Within HSE06 ΔSCF on r2SCAN+rVV10 geometries, a C atom (in a molecule with no bond to the surface; bonded to 2 O and C) of intact adsorbed acetic acid on α-cristobalite SiO2(101) with 4.9 Q³ silanols/nm² (coverage 0.61 per nm²) (remark: its lab check passed, but had no case like this; less sure, as electrons probably drifted into a level that the hole pulls down) is found to have a C 1s core-electron binding energy (CEBE) from the adsorbate-free substrate's vacuum level on a scale anchored to one measured line of 295.58 eV.